TiTa2Ir (Ama2) by r2SCAN → DOS at E_F with SOC 0.62 per eV per atom, E_coh with spin-orbit coupling 7.12 eV per atom
Pd7InBi2Te2 (I4/mmm) by r2SCAN → DOS at E_F with SOC 0.33 per eV per atom
Gd5Bi3 (P6_3/mcm) by r²SCAN+rVV10 → DOS at E_F with SOC 0.38 per eV per atom
MoTe2 (molybdenum ditelluride) (C2/m) by r²SCAN+rVV10 → DOS at E_F with SOC 0.21 per eV per atom
SrPt2Si2 (P4/nmm) by r2SCAN → DOS at E_F with SOC 0.42 per eV per atom
CaMg2Pd4Sn (R-3m) by r2SCAN → DOS at E_F with SOC 0.33 per eV per atom
Pd4Au5Ga (C2/m) by r2SCAN → DOS at E_F with SOC 0.29 per eV per atom
SrMg2Au4 (I4/mmm) by r2SCAN → DOS at E_F with SOC 0.23 per eV per atom
Mg8Pd2Pt (Immm) by r2SCAN → DOS at E_F with SOC 0.29 per eV per atom
Sr3Ag4Sn4 (Immm) by r2SCAN → DOS at E_F with SOC 0.49 per eV per atom
Pd2Te3 (R-3m) by r²SCAN+rVV10 → DOS at E_F with SOC 0.36 per eV per atom
Sn3Bi2 (Immm) by r²SCAN+rVV10 → DOS at E_F with SOC 0.45 per eV per atom